Computed values

When a single Co adatom on two layers of pseudomorphic Zn on Cu(111) is calculated with transition-state theory on RPBE with r2SCAN+rVV10's prefactor (remark: not checked against measurements; the added element's arrangement is assumed; only a scale, as the barrier is under 3 kT), the rate per path of hopping in the easiest direction (400 °C) is 1.7e+11 s⁻¹.

When a lone Mn ad-atom on Ru(10$\bar{1}$0) is calculated with transition-state theory on r2SCAN+rVV10 with PBEsol's prefactor (remark: this method missed its lab check on barriers; the slab's magnetism may be an artefact), the rate per path of hopping in the easiest direction (25 °C) is 1.5e+10 s⁻¹, the rate per path of hopping in the easiest direction (100 °C) is 4.4e+10 s⁻¹ and the rate per path of hopping in the easiest direction (250 °C) is 1.6e+11 s⁻¹.

When a single Co adatom on Al(111) with both in-plane lattice constants reduced by 3% is calculated with transition-state theory on r2SCAN+rVV10 (remark: not checked against measurements; the adatom is metastable, as it's lower once it enters or rearranges the surface; functionals disagree on its spin; only a scale, as the barrier is under 3 kT), the rate per path of hopping in the easiest direction (250 °C) is 2.5e+11 s⁻¹ and the rate per path of hopping in the easiest direction (400 °C) is 4.5e+11 s⁻¹.

When a lone chromium adatom on monolayer WS$_{2}$ is calculated with transition-state theory on HSE06//r2SCAN+rVV10 with r2SCAN+rVV10's prefactor (remark: the same calculation in r2SCAN+rVV10 missed its lab check on barriers; only a scale, as the barrier is under 3 kT), the rate per path of hopping in the easiest direction (100 °C) is 3.4e+11 s⁻¹, the rate per path of hopping in the easiest direction (250 °C) is 7e+11 s⁻¹ and the rate per path of hopping in the easiest direction (400 °C) is 1e+12 s⁻¹.

When a lone Os ad-atom on Ir(111) is calculated with transition-state theory on RPBE with r2SCAN+rVV10's prefactor (remark: the same calculation in r2SCAN+rVV10 missed its lab check on barriers; functionals disagree on its spin), the rate per path of hopping in the easiest direction (25 °C) is 18000 s⁻¹, the rate per path of hopping in the easiest direction (100 °C) is 760000 s⁻¹, the rate per path of hopping in the easiest direction (250 °C) is 5.5e+07 s⁻¹ and the rate per path of hopping in the easiest direction (400 °C) is 5.8e+08 s⁻¹.

We ran transition-state theory on RPBE with PBEsol's prefactor on a single Au atom adsorbed on the Rh(111) surface at a biaxial tensile strain of 3% (remark: not checked against measurements; only a scale, as the barrier is under 3 kT) and found that its rate per path of hopping in the easiest direction (250 °C) is 9.2e+10 s⁻¹ and its rate per path of hopping in the easiest direction (400 °C) is 1.6e+11 s⁻¹.

When a single Co adatom on Ta(110) with Pb in a quarter of its top layer is calculated with transition-state theory on r2SCAN+rVV10 (remark: not checked against measurements; the adatom is metastable, as it's lower once it enters or rearranges the surface; functionals disagree on its spin; the added element's arrangement is assumed), the rate per path of hopping in the easiest direction (25 °C) is 1.2e-06 s⁻¹, the rate per path of hopping in the easiest direction (100 °C) is 0.0065 s⁻¹, the rate per path of hopping in the easiest direction (250 °C) is 110 s⁻¹ and the rate per path of hopping in the easiest direction (400 °C) is 25000 s⁻¹.